Calculated properties

Task: estimate the r2SCAN meta-GGA result for an O atom (bonded to 3 In and 1 Ga; 2.90 Å from the defect) at an O vacancy holding one H (charge -1; as H on metal; the missing O was bonded to 2 In and 2 Ga; nearest metals In at 1.9 Å, Ga at 2.1 Å, In at 2.2 Å, Ga at 2.3 Å and Ga at 3.4 Å) in amorphous In-Ga oxide (In:Ga = 2:1) (remark: such values missed their lab check; a learned potential made the glass; it may ionize in a larger cell; metals trap two of the electrons, and in HSE06 such forms are almost never as stable as charge +1; includes a lasting rearrangement of the glass).
Answer: quadrupole coupling C_Q of ¹⁷O -2.90 MHz and field-gradient asymmetry η 0.45

Task: estimate the LC-ωPBE-D3(BJ)/SMD//B3LYP-D4 result for the H3PO4-assisted hydrolysis of the Si–H bond in Si(OH)3-H in aqueous solution (3 further explicit waters, etchant at 1 mol/L, associative path) (remark: this method missed its lab check).
Answer: Gibbs energy of the reactant complex relative to the separated reactants (25 °C) 20.6 kJ/mol, Gibbs energy of the intermediate relative to the separated reactants (adduct, 25 °C) 63.9 kJ/mol, Gibbs energy of the second transition state relative to the separated reactants (Si-H breaks and 4 H transfers, 25 °C) 100.6 kJ/mol and Gibbs energy of the product complex relative to the separated reactants (25 °C) -48.5 kJ/mol

Q: What does harmonic transition-state theory on rev-vdW-DF2 give for the reaction IrCl(CO)3* → Ir(CO)3* + Cl* on Si-terminated IrSi(011) (axes b < a < c) precovered with 7.6 Cl per nm² (1.57 nm² cell) (remark: this method missed its lab check on clean surfaces' barriers; a bond is so stretched that an adsorbate may be little more than its pieces; the layer rearranges into a higher form than its reference, and a lower one may exist; an adsorbed state may be short-lived; it may split as it lands; the barrier may be far too high, as the path may not begin at the reactant's lowest pose; may be too fast, as any rise to the separated fragments isn't counted)?
A: The log10 of the forward rate constant in s⁻¹ (200 °C) is 3.7, the log10 of the forward rate constant in s⁻¹ (300 °C) is 5.2 and the log10 of the forward rate constant in s⁻¹ (400 °C) is 6.3.

Task: estimate the optB88-vdW//rev-vdW-DF2 result for the reaction ZrCp2Cl2* + AlI2* → ZrCp2Cl* + AlClI2* on Al-terminated D023-ZrAl3(110) (remark: the same calculation in rev-vdW-DF2 missed its lab check; a lower minimum lies just before the saddle; the top lies below the separated reactants or products).
Answer: activation barrier from the separately adsorbed reactants -0.14 eV

Q: What does rev-vdW-DF2 give for the step Al(N,N'-dimethylacetamidinate)(CH3)2* → Al(CH3)2* + N,N'-dimethylacetamidinate* on Al-terminated NiAl(100) (Me-amd: N,N'-dimethylacetamidinate) (remark: this method puts whole depositions too far uphill)?
A: The reaction energy (each species adsorbed separately) is 0.09 eV.

Q: What does HISS give for O on N's site with added H near the interface of Al2O3 on Al0.25Ga0.75N(0001) (3.6 Å into the Al0.25Ga0.75N from interface 1, the Ga face, (0001), of Al0.25Ga0.75N against Al2O3) (remark: one site in one model; not checked against measurements)?
A: The passivation reaction energy (negative if exothermic) exchanging atoms with H2 molecules (Fermi level at mid-gap of Al0.25Ga0.75N) is 1.32 eV.

Task: estimate the DFT (PBEsol) result for substitutional Cl at the O site in an amorphous HfO2 stack between TiN(001) electrodes (2.4 Å from the electrode's outer plane at interface 1, at a site bonded to 2 Hf + 1 Ti, 8.6×10¹³ per cm²) (remark: one site in one model; includes a wider rearrangement of the stack; not checked against measurements).
Answer: formation energy at the electrode's Fermi level (against Cl2 molecules and O2 molecules) 4.07 eV

Q: What does r2SCAN+rVV10 give for the band of the antisymmetric C-H stretch of CH3 bonded to C (the higher in wavenumber of 2 such; 2 modes per cell) at the reacting site after the step Ru(dmbd)(CO)3 → Ru(dmbd)(CO)2* + CO* (dmbd = 2,3-dimethylbutadiene) on bare W(110) (1.1 nm² cell) (remark: such values missed their lab check in r2SCAN+rVV10; the product may have lower forms)?
A: The harmonic wavenumber of the band's lowest mode is 3106 cm-1 and the harmonic wavenumber of the band's highest mode is 3137 cm-1.

Task: estimate the r2SCAN-D4/SMD//B3LYP-D4 with no outer waters result for the aqueous conversion of [Fe(H3SiO4)(OH)(H2O)4] (octahedral, quintet, ligand bound by 1 O, protonated at O ×3) to [Fe(H3SiO4)(OH)(H2O)3] (square pyramidal, quintet, ligand bound by 1 O, protonated at O ×3) (balanced by liquid water; ligand, in any protonation state: silicate) (remark: not checked against measurements).
Answer: standard Gibbs energy change at 25 °C -5.3 kJ/mol

Task: estimate the PBEsol on r2SCAN geometries result for a vanadium-for-nickel substitution in Ni2Si (dinickel silicide) in Pnma, no. 62 (the lowest of the inequivalent sites).
Answer: magnetic moment of V 0.37 μB

Task: estimate the harmonic transition-state theory on optB88-vdW//rev-vdW-DF2 result for the reaction Cu(dmap)2* → Cu(dmap)* + dmap* on Al-terminated θ-CuAl2(001) precovered with 5.5 C2H5 per nm² (1.83 nm² cell, dmap: 1-dimethylamino-2-propoxide) (remark: the same calculation in rev-vdW-DF2 missed its lab check on clean surfaces' barriers; the surface itself rearranges; the layer rearranges into a higher form than its reference, and a lower one may exist; any barrier to entering the layer is left out; may be too fast, as any rise to the separated fragments isn't counted).
Answer: log10 of the reaction probability per collision from the gas (300 °C, if the layer doesn't block it) -3.3

Q: What does ωB97M-V//r2SCAN+rVV10 give for the ligand transfer O* + COF2 → O-COF* + F*, which hands F to a top Al atom (originally bonded to 3 O) on bare amorphous Al2O3 surface (1.11 nm² cell) (remark: not checked against measurements; a higher saddle may lie on the way; one patch of a glass that a learned potential made; the saddle covers only a later part of the step)?
A: The activation barrier (from the adsorbed state) is 0.36 eV and the transition-state energy (relative to the separated reactants) is -1.06 eV.

Q: What does r2SCAN meta-GGA give for an iron-for-lanthanum substitution in hexagonal lanthanum sesquioxide in P-3m1, no. 164 (net spin 7 μB at charge +2 and 6 μB at charge +1) (remark: the spin is unsure; the host also self-traps holes; such energies were too low in their lab check)?
A: The vertical photoionization energy (hole release from charge +2) is 0.91 eV.

Task: estimate the HSE06 on r2SCAN geometries result for an O atom (bonded to 1 In, 1 Ga and 1 Zn; 3.30 Å from the defect) at interstitial H (charge -1; as a hydroxyl; nearest metals Zn at 2.5 Å, Zn at 2.6 Å, Zn at 2.6 Å, Ga at 2.7 Å and In at 2.7 Å) in amorphous oxide with a metal composition of In:Ga:Zn = 2:1:3 (remark: such values missed their lab check; a learned potential made the glass; it may ionize in a larger cell; metals trap two of the electrons, and in HSE06 such forms are almost never as stable as charge +1).
Answer: quadrupole coupling C_Q of ¹⁷O 4.98 MHz

Task: estimate the r2SCAN on HSE06 geometries result for an oxygen self-interstitial neighboring a chlorine-for-oxygen substitution in monoclinic zirconium(IV) oxide in P21/c, no. 14 (charge -2, spin 1/2, on the O site with 3 Zr at a mean 2.09 Å, about C1 symmetry, nucleus: O with 4 Zr at 2.13 to 2.23 Å, 2.16 Å from the atom with the most spin).
Answer: quadrupole coupling eQVzz/h of ¹⁷O -0.93 MHz and net spin on the atom (in its Voronoi cell) 0.035 electrons

Q: What does DD-PBE0 + transition-state theory with r2SCAN prefactors give for interstitial H in amorphous InGaZnO4 of low density (5.53 g/cm³) (mean over samples) (remark: a learned potential made the glass; the activation energy is too high, to judge by measurements)?
A: The log10 of the defect's diffusivity in cm²/s (at 100 °C, Fermi level at the conduction band minimum, with trapping at charge -1) is -21.0.

Task: estimate the LC-ωPBE-D3(BJ)/SMD//B3LYP-D4 result for aqueous acid attack by H3O⁺ on cluster-modeled WO3 (WO2(OH)-OWO2OH) with hydrolytic W-O bond rupture (4 further explicit waters, etchant at 1 mol/L, hydrolysis) (remark: this method missed its lab check; the change with temperature is unreliable; the vibrations don't confirm a saddle; the metal has fewer neighbors than in many solids, so may react far more easily than its film; the metal may hold too few waters; ωB97M-V's barriers on metals are below measured ones; forms with a further bridge, which can be much lower, were left out).
Answer: log10 of the Eyring rate per bond in s⁻¹ (80 °C, 1 mol/L of etchant) 6.6 and log10 of the Eyring rate per bond in s⁻¹ (160 °C, 1 mol/L of etchant) 7.8

Q: What does HSE06 hybrid DFT give for antisite silicon on the nitrogen sublattice neighboring a carbon-for-nitrogen substitution in β-trisilicon tetranitride (charge -1, spin 1/2, on the N site with 3 Si at a mean 1.73 Å and the N site with 3 Si at a mean 1.73 Å, about C1 symmetry, nucleus: Si with 3 N at 1.73 to 1.74 Å and 1 Si at 2.19 Å, 3.55 Å from the atom with the most spin) (remark: this charge is never the stable one)?
A: The net spin on the atom (in its Voronoi cell) is 0.021 electrons, the net s spin on the atom (in its PAW sphere) is 0.007 electrons, the net p spin on the atom (in its PAW sphere) is 0.007 electrons and the net d spin on the atom (in its PAW sphere) is 0.002 electrons.

Task: estimate the dielectric-dependent r2SCAN hybrid on r2SCAN geometries result for Na_Zn at the Se core of the 30° Shockley partial dislocation in ZnSe (zinc monoselenide) in F-43m, no. 216 (Burgers vector 1/6⟨112⟩, line along ⟨110⟩, glide plane (111), lowest core structure found, one defect per 16.0 Å of line) (remark: the same calculation in r2SCAN missed its lab check in Si; the core shifts or is rebuilt, so it depends on the defects' spacing; includes the potential of a charged line, which depends on the cell).
Answer: binding energy to the dislocation (positive if they attract, Fermi level at mid-gap, charge +1 at the core and -1 in the bulk) 0.56 eV

Task: estimate the r2SCAN+rVV10 result for a Si atom (in C6H16NSi; bonded to 2 H and N, and to O and Cu of the surface) of reacted SiH3(NiPr2) (split into C6H16NSi (on Cu and O) and H (on Cu)) on clean Cu2O(111) slab (coverage 0.81 per nm²) (remark: another termination may be more stable; the surface is metastable, as it has a lower form; includes a rearrangement of the slab; other products may be lower).
Answer: shortest bond length Si-H 1.48 Å, longest bond length Si-H 1.52 Å, bond length Si-N 1.80 Å, bond length Si-O (to the surface) 1.62 Å, bond length Si-Cu (to the surface) 2.80 Å and height above the adsorbate-free surface's top heavy atom 1.4 Å

Q: What does HSE06 on r2SCAN geometries give for an O atom (bonded to 2 Ga and 1 Zn; 3.23 Å from the defect) at an O vacancy (charge +2; the missing O was bonded to 2 Ga and 2 Zn; nearest metals Zn at 2.1 Å, Ga at 2.5 Å, Zn at 2.5 Å, Ga at 3.3 Å and Ga at 3.3 Å) in amorphous In-Ga-Zn oxide (In:Ga:Zn = 1:3:6) (remark: such values missed their lab check; a learned potential made the glass; includes a lasting rearrangement of the glass)?
A: The quadrupole coupling C_Q of ¹⁷O is 6.08 MHz.

Task: estimate the transition-state theory on HSE06-D3(BJ)//r2SCAN+rVV10 with a CCSD(T) cluster correction result for the reaction O-BCl(OH)* + H2O → O-B(OH)2* + HCl (co-reactant's ligand exchange; following O-H* + BCl3 → O-BCl2* + HCl and then O-BCl2* + H2O → O-BCl(OH)* + HCl; the grafted B is bonded to one O of the surface) on α-cristobalite SiO2(101) with 4.9 single silanols per nm² (1.63 nm² cell) (remark: r2SCAN+rVV10 missed its lab check on barriers).
Answer: log10 of the rate of crossing the barrier in s⁻¹ (from the gas at 1 Torr, per free site, 100 °C) 2.3, log10 of the rate of crossing the barrier in s⁻¹ (from the gas at 1 Torr, per free site, 200 °C) 2.0, log10 of the rate of crossing the barrier in s⁻¹ (from the gas at 1 Torr, per free site, 300 °C) 1.9, log10 of the rate of crossing the barrier in s⁻¹ (from the gas at 1 Torr, per free site, 400 °C) 1.8, log10 of the rate constant of crossing the barrier in s⁻¹ (from the adsorbed state, 100 °C) 4.3 and log10 of the rate constant of crossing the barrier in s⁻¹ (from the adsorbed state, 200 °C) 5.9

Q: What does r2SCAN+rVV10 give for the reaction W(CO)6 → W(CO)5* + CO* (dissociative adsorption) on adsorbate-free Rh(111) (0.99 nm² cell) (remark: r2SCAN+rVV10's magnetism here may be an artefact)?
A: The zero-point correction to the adsorption energy before reaction is -0.06 eV and the zero-point correction to the reaction energy (from the separated reactants to the product) is -0.09 eV.

Q: What does DFT (PBEsol) give for Nb diffusion along the coincidence interface of Cu(111) with β-Si3N4(0001) (matched at 9:1 surface cells, rotated by 0°, Si3N4 strained by -0.3% and -0.3%) (remark: the same calculation in r2SCAN missed its lab check; an idealized interface)?
A: The energy of the substitutional Nb above the most stable state of Nb there is 0.12 eV, the energy of the pair of substitutional Nb and a vacancy on Cu sites above the most stable state of Nb there is 0.00 eV and the energy of the Nb interstitial or interstitialcy above the most stable state of Nb there is 0.47 eV.

Q: What does ωB97M-V/SMD//B3LYP-D4 give for the first transition state in the aqueous cleavage of the Si-N bond of Si(OSiH3)(NH2)2-NHSiH3 (a cluster model of silicon oxynitride) by two HF (3 further explicit waters, etchant at 1 mol/L, its parts already together, associative path; at this point: Si-F forms)?
A: The Si-N Wiberg bond order (bond to the leaving group) is 0.81, the intrinsic atomic orbital charge on the central Si is 1.81 e, the intrinsic atomic orbital charge on the leaving N is -1.18 e and the Si-F Wiberg bond order (forming bond) is 0.14.

Q: What does r2SCAN+rVV10 give for a shorted capacitor of wurtzite Zn0.67Mg0.33O (0001) between V-ended VN(111) electrodes (8 cation planes thick, ordered alloy with zigzag chains of the rarer cation, rock-salt VN strained to fit the film, single domain, at the interface that the polarization points away from) (remark: not checked against measurements; an electrode reconstructed; an interface reacted)?
A: The areal density of contacts from the film's Mg to the electrode's V is 11.0 per nm², the shortest length of contacts from the film's Mg to the electrode's V is 2.93 Å and the mean length of contacts from the film's Mg to the electrode's V is 2.94 Å.

Task: estimate the RPBE on r2SCAN+rVV10 geometries result for a shorted capacitor of wurtzite Al0.67Sc0.33N (0001) between Mo(110) electrodes (8 cation planes thick, ordered alloy with zigzag chains of the rarer cation, bcc Mo strained to fit the film, abrupt single-domain model, with Ru in place of the metal of the electrode's first plane at its top interface, polarized away from the top interface) (remark: not checked against measurements; an electrode reconstructed).
Answer: out-of-plane electric field in the film (negative if it opposes the polarization) -1.1 MV/cm

Task: estimate the r2SCAN on r2SCAN+rVV10 geometries result for one triplet O2 molecule in non-crystalline GeSe2 (remark: not checked against measurements; a learned potential made the glass; the search can miss sites where the gas takes an electron or reacts).
Answer: solution energy at the lowest site (from the free gas, negative if bound, median over 5 cells) -0.05 eV

Task: estimate the detailed balance with unit sticking on rev-vdW-DF2 result for CO2/HfSi(210) (Si termination, lattice parameters b < c < a) (remark: this method missed its lab check on binding energies).
Answer: log10 of the desorption rate constant in s⁻¹ (200 °C) 2.0, log10 of the desorption rate constant in s⁻¹ (300 °C) 4.5 and log10 of the desorption rate constant in s⁻¹ (400 °C) 6.2

Q: What does PBEsol on r2SCAN geometries give for interstitially incorporated V in amorphous Ti35Al15N50 (relaxed from the largest voids, mean over sites) (remark: not checked against measurements; a learned potential made the glass)?
A: The solution energy (against bulk V) is -0.08 eV.

Task: estimate the binary-encounter-Bethe (BEB) theory on G0W0 levels//ωB97X-D3(BJ) result for gaseous FeI2 (name: iron diiodide) (remark: not checked against measurements).
Answer: total electron-impact ionization cross section at 10 eV 0.0257 Å², total electron-impact ionization cross section at 12 eV 1.60 Å², total electron-impact ionization cross section at 15 eV 4.39 Å², total electron-impact ionization cross section at 20 eV 7.92 Å², total electron-impact ionization cross section at 30 eV 12.0 Å² and total electron-impact ionization cross section at 50 eV 14.2 Å²

Q: What does transition-state theory on ωB97M-V//r2SCAN+rVV10 give for the reaction AlCl3(g) → AlCl2* + Cl* (dissociative adsorption; AlCl2 goes to the N atom and Cl to the Ga atom) at two top atoms that face each other across a trough (bare Ga and bare N) on clean (10-10) surface of GaN (1.32 nm² cell) (remark: r2SCAN+rVV10 missed its lab check on barriers)?
A: The log10 of the rate constant of crossing the barrier in s⁻¹ (from the adsorbed state, 700 °C) is 10.9, the log10 of the rate constant of crossing the barrier in s⁻¹ (from the adsorbed state, 900 °C) is 11.1 and the log10 of the rate constant of crossing the barrier in s⁻¹ (from the adsorbed state, 1100 °C) is 11.3.